With r2SCAN+rVV10, we obtain for a slab model of the antipolar orthorhombic Pbca ZrO₂ (001) surface (free-standing, 8 cation layers) (indices based on a 10.1 × 5.3 × 5.1 Å unit cell, bare surfaces) (remark: not checked against measurements; the k-mesh can miss a band edge) an ionisation energy I (mean of top and bottom faces) of 6.99 eV, a mean electron affinity of the two faces of 3.11 eV and a theoretical Eg (counting any surface states) of 3.88 eV.